RPBE//r²SCAN+rVV10 predicts that the reaction TiI* + F* + SiI4(g) → TiI2* + SiFI3(g) at a top Ti atom (originally bonded to 4 O and 2 F) on fluorinated anatase TiO₂(101), with 10.3 F per nm² (1.16 nm² cell) (remark: not checked against measurements; a state may be metastable) has a reaction energy of the ligand's uptake of 0.55 eV.
PBEsol on HSE06 geometries gives Mg on Al's site next to N on O's site in theta-Al2O3 (C2/m) (charge +1, spin 1/2, on the O site with 3 Al at a mean 1.83 Å and the Al site with 6 O at a mean 1.93 Å, about C1 symmetry, nucleus: N with 1 O at 1.38 Å and 2 Al at 1.91 to 2.10 Å, part of the defect and with the most spin) an isotropic ¹⁴N hyperfine coupling a of 18.9 MHz, an axial ¹⁴N hyperfine coupling b (A∥ = a + 2b) of 33.6 MHz, a quadrupole coupling eQVzz/h of ¹⁴N of -6.39 MHz and a net spin on the atom (in its Voronoi cell) of 0.647 electrons.